Simulation summary

Task: estimate the DFT (r2SCAN) result for Cd<sub>4</sub>MgS<sub>4</sub>Se (R3m) (+2.4% biaxial strain in (11-20), no Poisson relaxation) (remark: doubtful).
Answer: mean electronic relative permittivity 5.330 and long-wavelength refractive index (mean over directions) 2.309

Q: What does DFT (r2SCAN) give for NbRhAl<sub>2</sub> (P4/mmm)?
A: The phonon-limited resistivity at 300 K is 11.9 μΩ cm.